Computed values

Formula; Space group; System; Theory; Remark; Result
reaction Ru(CH3)Cp(CO)2* → RuCp(CO)2* + CH3* on Ru(0001) precovered with 10.1 O per nm²; -; lateral cell area: 1.59 nm²; harmonic transition-state theory on RPBE//rev-vdW-DF2; "any barrier to entering the layer is left out; may be too fast, as any rise to the separated fragments isn't counted"; common logarithm of the reaction probability per surface collision from the gas phase at 300 °C, layer blocking not included -20.4
boron nitride; F4̄3m; Mo at an interstitial site (Moᵢ), 1 × 10²⁰ neutral defects per cubic centimeter; r2SCAN + T-matrix and Boltzmann transport; this method missed its lab check; "average phonon-defect scattering rate at 3 THz 6.6 ns⁻¹; average phonon-defect scattering rate at 4 THz 34 ns⁻¹; average phonon-defect scattering rate at 6 THz 810 ns⁻¹; average phonon-defect scattering rate at 8 THz 500 ns⁻¹; average phonon-defect scattering rate at 12 THz 360 ns⁻¹; average phonon-defect scattering rate at 16 THz 270 ns⁻¹"
wurtzite aluminum nitride; -; Na substitutional on Al (Na_Al), total spin moment of 2 μB in the 0 charge state and 1 μB in the -1 charge state, with a metastable structure in the -1 charge state; HISS; such barriers missed their lab check, and real ones can be far lower; Marcus barrier for hole capture in charge state -1 0.26 eV
amorphous In-Ga-Zn-O (In:Ga:Zn = 1:3:6); -; "Ga atom (neighbours O at 1.82, 1.85 and 1.90 Å; H at 1.64 Å; nearest metal Ga at 3.03 Å; 1.64 Å from the defect) at an O vacancy holding one H (charge -1; as H on metal; the missing O was bonded to 1 Ga and 2 Zn; nearest metals Ga at 1.8 Å, Zn at 1.9 Å, Zn at 2.5 Å, Ga at 2.9 Å and Zn at 3.4 Å)"; LAK on r2SCAN geometries; "such values missed their lab check; a learned potential made the glass; it may ionize in a larger cell; metals trap two of the electrons, and in HSE06 such forms are almost never as stable as charge +1"; "⁷¹Ga QCC (C_Q) 16.1 MHz; quadrupolar asymmetry 0.56"
*BH₃ → *BH₂ + *H on Ir(111) predosed with chlorine to 7.8 atoms nm⁻²; -; lateral cell area: 1.03 nm²; optB88-vdW//rev-vdW-DF2; "not checked against measurements; the layer rearranges into a higher form than its reference, and a lower one may exist; an adsorbed state may be short-lived; the search may have missed a lower arrangement of the layer"; reaction energy relative to isolated adsorbed species, without coadsorbate interactions 0.11 eV
clean Ge(100)-p(2×2) surface with asymmetric dimers; -; "C atom (bonded to H and 2 C; one of 2 alike) of intact adsorbed MgCp2, at a coverage of 0.78/nm²"; r2SCAN+rVV10; partly dissociated, with a bond stretched by over 18%; "bonded C–H distance 1.08 Å; smallest bonded C–C distance 1.37 Å; max. C-C bond distance 1.46 Å; height along the surface normal, measured from the adsorbate-free slab's topmost heavy atom 2.2 Å"
amorphous In-Ga-Zn-O (In:Ga:Zn = 10:1:1); -; "In atom (with a share of the trapped electrons; neighbours O at 2.13, 2.14, 2.15 and 2.33 Å; nearest metal In at 2.74 Å; 4.39 Å from the defect) at interstitial H (charge -1; as a hydroxyl; nearest metals Ga at 2.4 Å, In at 2.6 Å, In at 2.7 Å, In at 2.7 Å and In at 3.2 Å)"; LAK ΔSCF on r2SCAN geometries; "not checked against measurements; a learned potential made the glass; metals trap two of the electrons, and in HSE06 such forms are almost never as stable as charge +1; includes a lasting rearrangement of the glass; without the cell's charged background, about 0.2 eV higher per unit of positive charge"; E_B(In 3d) − ⟨E_B(In 3d, defect-free film)⟩ -0.35 eV
Q³ α-cristobalite SiO₂(101) surface (4.9 SiOH nm⁻²); -; band of the Hf-N stretch of NH2 bonded to Hf and N (one mode per cell) at the reacting site after the step O-HfCl3* + N2H4 → O-HfCl2(NHNH2)* + HCl (earlier: HfCl4 binds at O-H and loses Cl as HCl), A_cell = 1.6 nm²; r2SCAN+rVV10; "not checked against measurements; the product may have lower forms; less sure, as it couples to atoms that were held"; absolute IR intensity A per cell (E-field perpendicular to the surface) 14 km/mol
the product complex of the gas-phase ligand exchange TaH3(CH3O)2 + SiH4 → TaH4(CH3O) + SiH3OCH3; -; singlet; ωB97M-V//ωB97X-D3(BJ); not checked against measurements; ΔH(298 K) relative to separated reactants 40.0 kJ mol⁻¹
non-crystalline In-Ga oxide of metal composition In:Ga = 1:1; -; "O atom (bonded to 1 In and 2 Ga; 3.51 Å from the defect) at an O vacancy (charge +2; the missing O was bonded to 2 In and 2 Ga; nearest metals Ga at 2.0 Å, Ga at 2.1 Å, In at 2.4 Å, In at 2.5 Å and Ga at 3.2 Å)"; LAK on r2SCAN geometries; "such values missed their lab check; a learned potential made the glass"; ¹⁷O quadrupolar coupling constant C_Q 3.81 MHz
amorphous In-Ga-Zn-O (In:Ga:Zn = 2:1:3); -; "O atom (bonded to 3 In and 1 Zn; 3.49 Å from the defect) at an O vacancy holding two H (charge +2; as one H on metal and a hydroxyl; the missing O was bonded to 4 In; nearest metals In at 2.2 Å, In at 2.2 Å, In at 2.5 Å, Zn at 3.0 Å and In at 3.1 Å)"; LAK on r2SCAN geometries; "such values missed their lab check; a learned potential made the glass; includes a lasting rearrangement of the glass"; ¹⁷O quadrupolar coupling constant C_Q 2.35 MHz
amorphous indium gallium oxide (1:5 In:Ga) with one O replaced by Cl; -; E_F at the conduction band edge, referenced to half the total energies of Cl₂ and O₂; HSE06; "a learned potential made the glass; not checked against measurements"; formation energy standard deviation among defect sites, charge +1 0.54 eV
N₂O(ads) on Mo(110) with an initial acetylacetonate coverage of 2.3 per nm²; -; 1.75 nm² cell, acac: acetylacetonate; rev-vdW-DF2; "this method missed its lab check on clean surfaces; the layer rearranges into a higher form than its reference, and a lower one may exist; an adsorbed state may be short-lived; it may split as it lands; the layer has a lower arrangement that the search missed"; ΔE_ads (negative for stable adsorption) -2.82 eV
zircon-type hafnium silicate; -; B–Si complex (B_Si–Si_Hf), charge -1, Cs symmetry, local vibrational mode: the 2nd highest of 3, mainly a stretch of O-B, in a phonon gap; PBEsol at r2SCAN's lattice; its lab check passed, but had no case like this; harmonic frequency calculated in the 96-atom host supercell with one k-point 815 cm⁻¹
monoclinic zirconia; P2₁/c; Cl–N complex (Cl_O–N_O), charge +3, spin 1/2, on the O site with 3 Zr at a mean 2.09 Å and the O site with 3 Zr at a mean 2.09 Å, about C1 symmetry, nucleus: Zr with 7 O at 2.07 to 2.29 Å, 3.02 Å from the atom with the most spin; HSE06; the isotropic part lacks core polarization; anisotropic component (A∥ − A_iso)/2 of the ⁹¹Zr hyperfine tensor -1.78 MHz
gas-phase ligand exchange Sc(Me-amd)3 + BH3 → ScH(Me-amd)2 + BH2N(C(CH3)(NCH3))(CH3); -; Me-amd: N,N'-dimethylacetamidinate; transition-state theory with Eckart tunneling on PBE0-D3(BJ)//ωB97X-D3(BJ); "not checked against measurements; a lower saddle may exist; overstated, as the saddle lies below the reactants; the pair may be trapped as a complex"; "log₁₀[k_∞(100 °C)/(cm³ molec⁻¹ s⁻¹)] -15.2; log₁₀[k_∞(200 °C)/(cm³ molec⁻¹ s⁻¹)] -14.9; log₁₀[k_∞(300 °C)/(cm³ molec⁻¹ s⁻¹)] -14.7; log₁₀[k_∞(400 °C)/(cm³ molec⁻¹ s⁻¹)] -14.5"